DFT results

RPBE on rescaled r2SCAN geometries run on Ti2AlN [P63/mmc, hexagonal], B at a vacancy trap on the Ti sublattice (remark: not checked against measurements) finished: log10 of the vacancy concentration per host atom required to trap 50% of the B at 100 °C = -4.5, log10 of the vacancy concentration per host atom required to trap 50% of the B at 400 °C = -3.2, log10 of the vacancy concentration per host atom required to trap 50% of the B at 800 °C = -2.6
r2SCAN+rVV10 on rescaled r2SCAN geometries run on VC [Fm-3m], B trapped at a vacancy of V (remark: not checked against measurements; run without spin, though r2SCAN would give the crystal moments; the lone vacancy reconstructs, with host C displaced off the lattice sites) finished: log10 of the vacancy concentration per host atom required to trap 50% of the B at 100 °C = -37.6, log10 of the vacancy concentration per host atom required to trap 50% of the B at 400 °C = -21.0, log10 of the vacancy concentration per host atom required to trap 50% of the B at 800 °C = -13.4